{"formula": "TiZnSn", "sg": "No. 194", "xc": "DFT-r2SCAN", "density of states N(E) averaged over approximately EF ± 0.2 eV [states/eV per atom]": 0.629, "spin polarization ratio near the Fermi energy [%]": 38.84, "largest atomic spin magnetic moment [Bohr magnetons]": 0.930}
{"formula": "RuCoNi", "sg": "No. 156", "xc": "DFT-r2SCAN", "B0 [GPa]": 244}
{"formula": "WPd3Rh5", "sg": "No. 44", "xc": "DFT-PBEsol", "density of states N(E) averaged over approximately EF ± 0.2 eV [states/eV per atom]": 0.994}
{"formula": "Hf3TiS8", "sg": "No. 166", "xc": "rev-vdW-DF2", "formation energy [eV per atom]": -1.64}